DFT results

At the transition-state theory on PBEsol with r2SCAN+rVV10's prefactor level, an individual Au adatom at the Al(111) B-step with triangular microfacets (remark: the same calculation in r2SCAN+rVV10 missed its lab check on barriers) shows a rate per path of descending the step by a hop (25 °C) of 8.3e+06 s⁻¹, a rate per path of descending the step by a hop (100 °C) of 9.7e+07 s⁻¹, a rate per path of descending the step by a hop (250 °C) of 1.6e+09 s⁻¹ and a rate per path of descending the step by a hop (400 °C) of 7.5e+09 s⁻¹.
At the transition-state theory on PBEsol level, one Hf adatom at the A step of Rh(111), the step with a square microfacet (remark: the same calculation in r2SCAN+rVV10 missed its lab check on barriers) shows a rate per path of descending the step by a hop (25 °C) of 2.3e-05 s⁻¹, a rate per path of descending the step by a hop (100 °C) of 0.057 s⁻¹, a rate per path of descending the step by a hop (250 °C) of 420 s⁻¹ and a rate per path of descending the step by a hop (400 °C) of 58000 s⁻¹.